DFT results

Calculations on a (11-20) slab of rhombohedral Sn3P4 (R-3m, #166) (slab thickness = 6.1 Å) with PET-MAD-S 1.6 (machine-learned potential) yield a surface energy of 0.53 J/m².

With HSE06, we obtain for the (110) surface of Heusler ZrNi2Ga (Fm-3m) (10.7 Å film) a vacuum work function of 3.80 eV.

Calculations on orthorhombic ordered Cu2Zn0.5Cd0.5GeSe4 (Amm2, #38) with PET-OMat-S (machine-learned potential) yield a G_Hill of 24.40 GPa, a Young's modulus (Voigt–Reuss–Hill average) of 64.10 GPa, a highest Γ-point phonon frequency of the simulation cell of 258.1 cm^-1, a Cu2ZnGeSe4–Cu2CdGeSe4 mixing energy (Fmm2 endmembers as reference) of 3.119 meV per atom, a Poisson's ratio (Voigt–Reuss–Hill average) of 0.313 and a vL (polycrystal) of 4.076 km s⁻¹.

Calculations on triclinic Cu2Ag2Al3 (P1, #1) with HSE06 yield a density of states within about 0.4 eV of the Fermi energy of 0.239 states/eV per atom, a highest Γ-point phonon frequency of the simulation cell of 304.0 cm^-1 and an Ag4Al3–Cu4Al3 mixing energy (R3 endmembers as reference) of 20.83 meV per atom.

Calculations on tetragonal Cr8Sn (I4/mmm, #139) with PET-OMat-S (machine-learned potential) yield a V/N of 12.6 Å^3/atom.

Calculations on the (101) surface of TaCo5Al4 (P4/mmm) (8.2 Å film) with PBEsol+SOC (remark: doubtful: it includes the strain energy of another functional's geometry) yield a surface energy of 3.17 J/m².

With MGGAC, we obtain for cubic ZrVCo4 (F-43m, #216) a density of states within about 0.4 eV of the Fermi energy of 0.878 states/eV per atom, an electron spin polarization in an energy window around EF of -25.98 % and a maximum local spin moment of 1.772 Bohr magnetons.

With r2SCAN+D3(BJ)-ATM, we obtain for neutral H at an interstitial site (H_i) in trigonal CsGeO6I (P312, #149) (27-atom supercell, elemental reference states) a defect formation energy of 0.01 eV.

Calculations on a (110) slab of tetragonal TaPd (P4/nmm, #129) (slab thickness = 7.0 Å) with r2SCAN yield a vacuum work function of 4.51 eV.

With r2SCAN+D4, we obtain for a neutral Zn vacancy (site 3 of 3) in Cd4Zn3Te7 (Imm2) (28-atom cell) (remark: doubtful) a M_tot per cell of 0.292 Bohr magnetons and a maximum local spin moment of 0.064 Bohr magnetons.

With r2SCAN, we obtain for a (110) slab of cubic MgAgBi (F-43m, #216) (slab thickness = 7.0 Å) a mean nearest-neighbor separation of 2.781 Å, a film thickness (nucleus to nucleus) of 5.272 Å and a minimum nearest-neighbour distance of 2.681 Å.

With optB86b-vdW, we obtain for cubic Rb3RhH6 (Fm-3m, #225) a calculated direct band gap of 2.929 eV.